Simulation summary

Formula & Space group & System & Method & Result & observed \\
\hline
SrNiBN & #129 & - & PBE & calculated band gap E$_{g}$ 0.00 eV & - \\
Ba$_{4}$NBr$_{4}$F & #23 & - & r²SCAN & volume per atom 32.6 Å3/atom & - \\
CrTiF5 & C2/c & - & r2SCAN+U+rVV10 & maximum local moment m$_{max}$ 3.03 μB; magnetization 0.00 T; energy advantage of parallel spin alignment over the best alternative arrangement -11.9 meV per magnetic atom & saturation moment per atom 0.254 μB (spontaneous, extrapolated to 0 K) \\
HAsO$_{3}$ & #8 & - & r²SCAN & mass density 4.24 g/cm^3; decomposition energy (negative if stable) 41 meV per atom; atomization energy per atom 3.88 eV per atom & - \\
manganese niobium oxide MnNb$_{2}$O$_{6}$ & #136 & - & r2SCAN+U & magnetic moment 0.00 Bohr magnetons per atom & - \\
iron molybdenum nitride Fe$_{4}$Mo$_{7}$N$_{12}$ & #1 & - & r²SCAN & formation enthalpy -0.46 eV per atom & - \\
barium gold phosphide Ba$_{7}$Au$_{5}$P$_{6}$ & #156 & nonmagnetic calculation & PBE & mass density 6.60 g/cm^3; atomization energy per atom 3.63 eV per atom; D(E$_{F}$) 0.21 per eV per atom & - \\
magnesium niobium nitride Mg$_{2}$NbN$_{3}$ & #9 & - & HSE06 & calculated band gap E$_{g}$ 2.49 eV & - \\
potassium platinum selenide K$_{4}$PtSe$_{5}$ & #25 & - & r2SCAN+rVV10 & mass density 4.52 g/cm^3; decomposition energy (negative if stable) 31 meV per atom; atomization energy per atom 3.31 eV per atom & - \\
NaCaAl$_{4}$ intermetallic & #166 & - & r²SCAN & volume per atom 20.8 Å3/atom & - \\
manganese scandium oxide MnScO$_{3}$ & #62 & - & r2SCAN+U & formation enthalpy -2.93 eV per atom & - \\
SrLaNiO4 & I4mm & - & r²SCAN & mass density 6.42 g/cm^3; decomposition energy (negative if stable) -11 meV per atom; atomization energy per atom 5.76 eV per atom; D(E$_{F}$) 0.12 per eV per atom & - \\